We ran HSE06 on Ta2NbWRu2 (Cmmm) (+3% uniaxial strain along [001]) and found that its density of states within about 0.2 eV of the Fermi level is 0.455 states/eV per atom, its energy relative to the unstrained cell is 15.07 meV/atom and its uniaxial stress, positive in tension is 9.390 GPa.